Calculated properties

Q: What does hybrid DFT (HSE06) give for oxygen-site sulfur adjacent to hafnium-site strontium in monoclinic hafnium oxide [P2_1/c, no. 14] (charge +1, spin 1/2, on the O site with 3 Hf at a mean 2.08 Å, about C1 symmetry, nucleus: Sr with 6 O at 2.25 to 2.51 Å and 1 S at 2.74 Å, part of the defect, 2.74 Å from the atom with the most spin) (remark: this charge is never the stable one; the isotropic part lacks core polarization)?
A: The a_iso(⁸⁷Sr) is -0.50 MHz and the ⁸⁷Sr anisotropic hyperfine coupling b (A∥ = a + 2b) is -2.15 MHz.

Q: What does PBEsol ΔSCF on r²SCAN+rVV10 geometries give for an F atom (in F6W; bonded to W, and to Zn of the surface; one of 3 alike) of reacted WF6 (split into F5W (on O and Zn) and F (on Zn)) on wurtzite ZnO(10-10) bearing 11.9 F per nm² after fluorination (adsorption density 0.75 nm⁻²) (remark: not checked against measurements; the surface is metastable, as it has a lower form; other products may be lower)?
A: The F 1s XPS chemical shift referenced to the F atom bonded to W in the free WF6 molecule is -1.50 eV.

Task: estimate the DFT (r2SCAN) result for a Zn atom (with a share of the trapped electrons; neighbours O at 1.95, 2.05 and 2.06 Å; nearest metal Ga at 2.46 Å; 4.11 Å from the defect) at interstitial H (charge -1; as a hydroxyl; nearest metals Ga at 2.4 Å, Ga at 2.5 Å, Zn at 2.8 Å, Ga at 2.9 Å and Ga at 3.0 Å) in amorphous GaZnO_x (Ga/Zn = 5/1) (remark: such values missed their lab check; a learned potential made the glass; metals trap two of the electrons; includes a lasting rearrangement of the glass; the sign means little, as η is near 1).
Answer: ⁶⁷Zn NMR quadrupolar coupling parameter C_Q -18.7 MHz and electric-field-gradient (EFG) asymmetry η 0.98

Task: estimate the r²SCAN+rVV10 result for a polar Pca2_1 Hf0.5Zr0.5O2(001) slab between the O faces of two RuO2(100) electrodes shorted together (8 cation planes thick, ordered alloy, rutile RuO2 strained to fit the film, abrupt single-domain model, polarization counted from cubic fluorite, with 1/2 O removed for each outermost cation at its top interface, polarized toward the top interface, polarity named as it started, planes counted from the interface that the polarization points away from) (remark: not checked against measurements; the film didn't stay uniform, so its phase and any polarization are only the starting ones; the relaxation didn't fully converge; an electrode reconstructed).
Answer: DOS(E_F) of cation plane 1 0.046 per eV per cation, DOS(E_F) of cation plane 2 0.0021 per eV per cation, DOS(E_F) of cation plane 3 0.00016 per eV per cation, DOS(E_F) of cation plane 4 1.5e-05 per eV per cation, DOS(E_F) of cation plane 5 1.5e-05 per eV per cation and DOS(E_F) of cation plane 6 0.00015 per eV per cation

Task: estimate the TASK on r²SCAN+rVV10 geometries result for a polar Pca2_1 Hf0.5Zr0.5O2(001) slab between the Ti faces of two TiN(111) electrodes shorted together (8 cation planes thick, ordered alloy, rock-salt TiN strained to fit the film, single domain, polarization counted from cubic fluorite, with Al in place of all the outermost cations and 1/2 O removed for each outermost cation at its top interface, polarized away from the top interface) (remark: the same calculation in HSE06 missed its lab check; the film became distorted at an interface).
Answer: electron barrier Φ_e at the interface with negative bound polarization charge 1.72 eV, E_C − E_F at the interface that the polarisation points towards 0.53 eV, depth of the valence-band maximum below the electrode Fermi level (P away from the interface) 3.59 eV and hole SBH at the interface on the head side of the polarization vector 4.79 eV

Q: What does rev-vdW-DF2 give for Rh(PF3) adsorbed on the Al/Rh-terminated (110) surface of RhAl precovered with Al at 11.9 nm⁻² (periodic surface cell of 1.01 square nanometres)?
A: The shortest Rh–Al bond length between adsorbate and surface is 2.66 angstrom, the internal Rh-P bond length of the adsorbate is 2.18 angstrom and the internal F-P bond length of the adsorbate is 1.59 angstrom.

Task: estimate the r²SCAN+rVV10 result for polar orthorhombic (Pca21) Hf0.5Zr0.5O2 with Sr on 3.12% of the cation sites and compensating vacancies on 1.56% of the O sites (clamped to the polar phase's (001) plane at 0% biaxial strain, in its own lowest orientation, one quasi-random Zr16Hf15SrO63 cell) (remark: not checked against measurements).
Answer: shortest axis of the pseudocubic unit cell 5.046 angstrom, length of the middle pseudocubic axis 5.087 angstrom and long-axis lattice parameter of the pseudocubic cell 5.262 angstrom

Task: estimate the DFT (r2SCAN) result for Al in place of Si at the MoSi2(110) (tetragonal) / TaN(0001) (WC-type, Ta-terminated) coincidence interface (substituting for Si 3.4 Å from the interface plane, one solute atom per 0.71 nm², matched at 4:9 surface cells, rotated by 0.1°, TaN strained by 2.8% and 2.5%) (remark: not checked against measurements; an idealized interface, with no sites tried inside the TaN).
Answer: energy of the segregated solute minus that of the solute on a substitutional site in bulk MoSi2 -0.07 eV

Task: estimate the DD-RSH-CAM result for hafnium-site cadmium in ordered Hf0.5Zr0.5O2 [P2_1, no. 4] (chemically ordered alloy).
Answer: nearest-neighbor Cd-O distance (charge state 0) 2.13 angstrom, Cd dopant offset from the lattice site at q = 0 0.10 angstrom, nearest-neighbor Cd-O distance (charge state -2) 2.15 angstrom and Cd dopant offset from the lattice site at q = -2 0.08 angstrom

Task: estimate the ωB97X-D3(BJ) result for the gas-phase abstraction AlH(CH3)2 + F → AlH(CH2)(CH3) + HF.
Answer: entropy change of the reaction at 298 K and 1 bar 12.0 J/(mol K) and change in zero-point energy on reaction -7.6 kJ/mol

Q: What does detailed balance with unit sticking on RPBE//rev-vdW-DF2 give for SiH2I2 on the Sc/Si-terminated ScSi(010) surface (c < a < b setting) (remark: the same calculation in rev-vdW-DF2 missed its lab check on binding energies; an adsorbate has partly split; some starts fell apart, so it may be short-lived)?
A: The log₁₀ of the desorption rate coefficient in s⁻¹ at 200 °C is -7.0, the log₁₀ of the desorption rate coefficient in s⁻¹ at 300 °C is -2.9 and the log₁₀ of the desorption rate coefficient in s⁻¹ at 400 °C is -0.1.

Task: estimate the r²SCAN ΔSCF result for an O atom (neighbours Zn at 1.92 Å (which has 4 O), Zn at 1.94 Å (4 O), Zn at 1.99 Å (4 O), Zn at 2.03 Å (4 O)) in amorphous GaZnO_x (Ga/Zn = 1/5) (no defects, quench #6) (remark: not checked against measurements; a learned potential made the glass).
Answer: O 1s BE shift vs. mean O BE of the defect-free film 0.40 eV

Task: estimate the B3LYP-D4/C-PCM with no outer waters result for [Hf(H3SiO4)(OH)2(H2O)3]+ (solvent: water) (distorted octahedral, singlet, ligand bound by 1 O, protonated at O ×3; ligand, in any protonation state: silicate).
Answer: O–H distance for the bond involving the most positive hydrogen atom 0.972 angstrom, vibrational ZPE 377.8 kJ/mol and coordination number of the Hf center 6

Q: What does HSE06 on r²SCAN geometries give for Mo_Si at the 30° Shockley partial in silicon [Fd-3m, no. 227] (Burgers vector 1/6⟨112⟩, line along ⟨110⟩, glide plane (111), core structure: glide set, with its core atoms paired along the line, one defect per 15.4 Å of line) (remark: the same calculation in r2SCAN missed its lab check)?
A: The defect–dislocation binding energy for q = 0, positive for attraction is 0.47 eV and the defect–dislocation binding energy for q = -1, positive for attraction is 0.85 eV.

Q: What does transition-state theory with Eckart tunneling on PW6B95-D3(BJ)//ωB97X-D3(BJ) give for the gas-phase ligand exchange Ti(CH3)2Cp2 + SiH2Cl2 → Ti(CH3)Cp2Cl + SiH2ClCH3 (remark: not checked against measurements; part of the path wasn't followed, so the barrier may be higher)?
A: The log10(k_∞/cm³ molecule⁻¹ s⁻¹) at 100 °C is -21.5, the log10(k_∞/cm³ molecule⁻¹ s⁻¹) at 200 °C is -20.2, the log10(k_∞/cm³ molecule⁻¹ s⁻¹) at 300 °C is -19.4 and the log10(k_∞/cm³ molecule⁻¹ s⁻¹) at 400 °C is -18.8.

Q: What does DFT (r2SCAN) give for GB diffusion of Cu in fcc Ir, Σ9 (221)[1-10] symmetric tilt boundary (remark: this method missed its lab check)?
A: The substitutional Cu energy relative to the most stable Cu site there is 0.00 eV, the energy of the Cu–vacancy pair on the Ir lattice sites above the Cu ground-state configuration there is 1.30 eV and the relative energy of the Cu interstitial or interstitialcy, referenced to the most stable Cu state there is 1.21 eV.